First-principles data

Compound & Space group & Theory & G [GPa] & Modulus of elasticity in tension [GPa] & experiment \\
\hline
elemental iron & No. 47 & r2SCAN & 57 & 152 & Fe (Im-3m): shear modulus 81.4 GPa (polycrystal, 293 K, soft); Fe (α, Im-3m): Young's modulus 210 GPa (293 K) \\
YZn intermetallic & No. 63 & r2SCAN & 31 & 80 & - \\
copper telluride Cu$_{3}$Te$_{2}$ & No. 11 & r2SCAN & 15 & 41 & - \\
Tb2Fe2NiSi5 & Ibam & r2SCAN & 87 & 214 & - \\
Na$_{6}$Zn$_{3}$Si$_{3}$Se$_{8}$S$_{4}$ & No. 121 & r2SCAN+rVV10 & 17 & 45 & - \\
nickel copper zinc silicide Ni$_{2}$CuZn$_{2}$Si & No. 123 & r2SCAN & 47 & 130 & - \\
Li$_{4}$MgGa$_{2}$SnO$_{8}$ & No. 12 & r2SCAN & 83 & 205 & - \\
Cr$_{3}$Si$_{5}$B & No. 5 & r2SCAN & 179 & 424 & - \\
KZr$_{3}$O$_{2}$N$_{2}$ & No. 186 & PBEsol & 96 & 241 & - \\
Pt$_{3}$AuHgIn intermetallic & No. 12 & r2SCAN & 33 & 92 & - \\
potassium iron cobalt arsenide K$_{3}$Fe$_{2}$Co$_{10}$As$_{36}$ & No. 147 & r2SCAN & 97 & 230 & - \\
CaTaAsO$_{6}$ & No. 33 & r2SCAN & 98 & 242 & - \\
stannic selenide & No. 137 & r2SCAN+rVV10 & 13 & 34 & - \\
CoNiGaSnGe & P3m1 & r2SCAN & 47 & 127 & - \\
RbCa₂AsBr₂ & P-3m1 & r2SCAN+rVV10 & 17 & 44 & - \\
CsLiZn$_{12}$Al$_{2}$ intermetallic & No. 164 & r2SCAN+rVV10 & 25 & 66 & - \\